crystal; case; functional; remark; result
beta-trisilicon tetranitride; interstitial Ir (Ir_i), charge +3, atom: N with 3 Si at 1.78 to 1.82 Å and 1 Ir at 2.27 Å, 2.3 Å from the defect; PBEsol ΔSCF on r²SCAN geometries; such values missed their lab check; "nitrogen 1s core-electron binding energy minus its value at the same site in the defect-free lattice 2.45 eV; N 1s core-level shift with respect to the site-averaged pristine bulk value 2.55 eV"
dried amorphous SiO2, with strained, exposed Si and 1.4 free OH per nm²; N atom (bonded to 2 C and Si, and to Si of the surface) of intact adsorbed SiH(NMe2)3, coverage 0.69 per nm²; HSE06 ΔSCF on r²SCAN+rVV10 geometries; "not checked against measurements; one small patch, and a learned potential made the glass; the surface is metastable, as it has a lower form; at best metastable, as a reacted form is lower"; N 1s core-level shift relative to N bonded to 2 C and Si in gas-phase SiH(NMe2)3 2.51 eV